| Formula | Symmetry | System | Functional | Remark | Result |
|---|---|---|---|---|---|
| hexagonal ZnHf4N3 | P6_3/mmc, No. 194 | Cd_{Zn} center, 1 in every 6 substituted | r2SCAN+rVV10 | - | density of states within about 0.4 eV of the Fermi level 0.317 states/eV per atom |
| triclinic Ni2Co7Fe | P-1, No. 2 | Au_{Co} center (next to 9 Co, 1 Fe and 2 Ni), 1 in every 21 substituted | DFT (PBEsol) | - | density of states within about 0.4 eV of the Fermi level 1.081 states/eV per atom; spin polarisation near the Fermi level -57.29 %; net spin moment of the cell 43.81 μB; largest spin moment on one atom 2.616 μB |
| hexagonal TiHf5N6 | P-6m2, No. 187 | Zr_{Ti} center, 1 in every 4 substituted | r2SCAN meta-GGA | - | density of states within about 0.4 eV of the Fermi level 0.239 states/eV per atom |
| half-Heusler MnNiSb | - | neutral V_{Sb} center, 24-site supercell | AM05 | - | density of states within about 0.4 eV of the Fermi level 0.419 states/eV per atom; spin polarisation near the Fermi level 30.73 %; net spin moment of the cell 32.2 μB; largest spin moment on one atom 3.724 μB |
| Pt2Al3 | P-3m1 | Na substituting for Pt, 1 in 18 | DFT-LDA | - | density of states within about 0.4 eV of the Fermi level 0.204 states/eV per atom |
| L21 GaMnCo2 | - | Re_{Mn} center, x_Re = 25% | DFT-LDA | - | density of states within about 0.4 eV of the Fermi level 0.630 states/eV per atom; spin polarisation near the Fermi level 47.99 %; net spin moment of the cell 15.99 μB; largest spin moment on one atom 2.691 μB |
| B1 zirconium nitride | - | - | DFT-LDA | - | density of states within about 0.4 eV of the Fermi level 0.319 states/eV per atom |
| NiIn2Te4 | I-4 | - | LAK | - | density of states within about 0.4 eV of the Fermi level 0.748 states/eV per atom |
| tetragonal Zn4YMg8 | I4/mmm, No. 139 | Cd_{Mg} center (14-fold site), 1 in every 32 substituted | HSE06 hybrid DFT | - | density of states within about 0.4 eV of the Fermi level 0.293 states/eV per atom |
| tetragonal AlCuV | P4/nmm, No. 129 | W_{V} center, 1 in every 8 substituted | r2SCAN+SOC | - | density of states within about 0.4 eV of the Fermi level 0.489 states/eV per atom |
| Ta4MoSe10 | Cm | Bi substituting for Ta (site 3 of 4), 1 in 12 | rev-vdW-DF2 | - | density of states within about 0.4 eV of the Fermi level 0.509 states/eV per atom |
| trigonal La3N2S | P-3m1, No. 164 | neutral V_{N} center, 24-site supercell | HSE12s | - | density of states within about 0.4 eV of the Fermi level 0.313 states/eV per atom |
| Y4Sn3 | I-43d | neutral Y vacancy, 28-atom cell | r2SCAN meta-GGA | - | density of states within about 0.4 eV of the Fermi level 0.467 states/eV per atom |
| tetragonal Au6NiMg | P4/mmm, No. 123 | neutral Mg_{Au} center (site 1 of 2), 32-site supercell | DFT-LDA | - | density of states within about 0.4 eV of the Fermi level 0.470 states/eV per atom |
| V3Cr | P4/mmm | - | AM05 | - | density of states within about 0.4 eV of the Fermi level 1.343 states/eV per atom |
| tetragonal PtCu4Ca2Ge3 | P-4m2, No. 115 | neutral Pt_{Ge} center (4-fold site), 30-site supercell | MS1 | - | density of states within about 0.4 eV of the Fermi level 0.399 states/eV per atom |
| tetragonal ZnAuPd2 | P4/mmm, No. 123 | Hg_{Au} center, 1 in every 8 substituted | DFT (PBEsol) | - | density of states within about 0.4 eV of the Fermi level 0.272 states/eV per atom |
| HfTi4N | P-1 | neutral Ti vacancy (13-fold site), 36-atom cell | HISS | - | density of states within about 0.4 eV of the Fermi level 0.503 states/eV per atom |
| triclinic Bi2Ba5P | P-1, No. 2 | neutral V_{Bi} center, 32-site supercell | MS-PBEl | - | density of states within about 0.4 eV of the Fermi level 0.636 states/eV per atom |
| orthorhombic vanadium dioxide | Cmcm, No. 63 | - | r2SCAN-L | - | density of states within about 0.4 eV of the Fermi level 0.453 states/eV per atom; spin polarisation near the Fermi level 99.59 %; largest spin moment on one atom 1.711 μB |
| tetragonal Nb5Ta2Ti | I4/mmm, No. 139 | Zr_{Ti} center, 1 in every 4 substituted | r2SCAN+SOC | - | density of states within about 0.4 eV of the Fermi level 1.454 states/eV per atom |
| orthorhombic Ir2WNb3Ta4 | Amm2, No. 38 | - | DFT (PBEsol) | doubtful: it relaxed to a cell whose proportions differ from the given one's by over 8% | density of states within about 0.4 eV of the Fermi level 0.625 states/eV per atom; highest zone-centre vibration of the computed cell 257.2 cm⁻¹; energy of mixing from Ta2W2Ir and Ta2Nb2Ir in the I4/mmm structure -17.16 meV/atom |
| cubic In3Se4 | P-43m, No. 215 | Al_{In} center, x_Al = 8.33% | DFT (PBEsol) | doubtful | density of states within about 0.4 eV of the Fermi level 0.371 states/eV per atom |
| Sr4SiGe3 | Pmm2 | Al substituting for Ge (site 1 of 3), 1 in 12 | rev-vdW-DF2 | - | density of states within about 0.4 eV of the Fermi level 0.398 states/eV per atom |
| Pd2In | Pnma | - | DFT-LDA | - | density of states within about 0.4 eV of the Fermi level 0.415 states/eV per atom |
| rhombohedral NiPd2Co4 | R3m, No. 160 | Ir_{Co} center (next to 9 Co and 3 Ni), x_Ir = 25% | r2SCAN-L | - | density of states within about 0.4 eV of the Fermi level 1.169 states/eV per atom; spin polarisation near the Fermi level -49.77 %; net spin moment of the cell 7.181 μB; largest spin moment on one atom 1.915 μB |
| Co4PtNi3 | Pmma | Zn substituting for Ni (site 3 of 3), 1 in 12 | r2SCAN meta-GGA | - | density of states within about 0.4 eV of the Fermi level 0.831 states/eV per atom; spin polarisation near the Fermi level -68.06 %; net spin moment of the cell 40.32 μB; largest spin moment on one atom 2.065 μB |
| monoclinic La6SbBi5 | C2/m, No. 12 | - | DFT-LDA | - | density of states within about 0.4 eV of the Fermi level 0.196 states/eV per atom |
| IrAg2CuAl4 | P3m1 | Au substituting for Ir, 1 in 4 | r2SCAN meta-GGA | - | density of states within about 0.4 eV of the Fermi level 0.203 states/eV per atom |
| rhombohedral IrCu2Br6 | R-3, No. 148 | - | rVV10 | - | density of states within about 0.4 eV of the Fermi level 0.807 states/eV per atom; spin polarisation near the Fermi level -30.76 %; largest spin moment on one atom 0.248 μB |
| tetragonal Al2NiCoIr2Hf2 | P-4m2, No. 115 | - | optB88-vdW | - | density of states within about 0.4 eV of the Fermi level 0.525 states/eV per atom; spin polarisation near the Fermi level 9.44 %; largest spin moment on one atom 1.006 μB |
| cubic IrTi3 | Fm-3m, No. 225 | neutral V_{Ti} center (next to 8 Ti), 32-site supercell | mBEEF | - | density of states within about 0.4 eV of the Fermi level 1.429 states/eV per atom |